First-principles data

| formula | space group | functional | result |
|---|---|---|---|
| TiHf2C3 | P-3m1 | DFT-r2SCAN | minimum over directions of the r2SCAN phonon-limited resistivity ρ at 300 K 13.49 μΩ cm; maximum-to-minimum directional resistivity ratio from the r²SCAN functional 1.08; r2SCAN electron-phonon resistivity at 77 K in the Ziman approximation 0.88 μΩ cm; phonon-limited temperature coefficient of resistivity α (300 K) 0.511 % per K; r2SCAN Drude scattering time τ at 300 K 24.9 fs; intraband plasma energy at the r2SCAN level 3.73 eV |
| Dy2MgGe2 | P4/mbm | DFT-r2SCAN | minimum over directions of the r2SCAN phonon-limited resistivity ρ at 300 K 26.15 μΩ cm; maximum-to-minimum directional resistivity ratio from the r²SCAN functional 1.73; r2SCAN electron-phonon resistivity at 77 K in the Ziman approximation 5.85 μΩ cm; temperature coefficient of resistivity (TCR) due to electron-phonon scattering at 300 K, calculated with r2SCAN 0.359 % per K; Drude transport lifetime τtr at T = 300 K 18.2 fs; intraband plasma energy at the r2SCAN level 2.72 eV |
| Zn3Ag | P-6m2 | DFT-r2SCAN | minimum over directions of the r2SCAN phonon-limited resistivity ρ at 300 K 5.76 μΩ cm; maximum-to-minimum directional resistivity ratio from the r²SCAN functional 1.17; r2SCAN electron-phonon resistivity at 77 K in the Ziman approximation 1.22 μΩ cm; temperature coefficient of resistivity (TCR) due to electron-phonon scattering at 300 K, calculated with r2SCAN 0.349 % per K; r2SCAN Drude scattering time τ at 300 K 11.2 fs; intraband plasma energy at the r2SCAN level 8.27 eV |
| Zr4ScB4C3 | P-3m1 | DFT-r2SCAN | minimum over directions of the r2SCAN phonon-limited resistivity ρ at 300 K 13.01 μΩ cm; maximum-to-minimum directional resistivity ratio from the r²SCAN functional 1.63; r2SCAN electron-phonon resistivity at 77 K in the Ziman approximation 0.62 μΩ cm; phonon-limited temperature coefficient of resistivity α (300 K) 0.527 % per K; r2SCAN Drude scattering time τ at 300 K 29.4 fs; intraband plasma energy at the r2SCAN level 3.34 eV |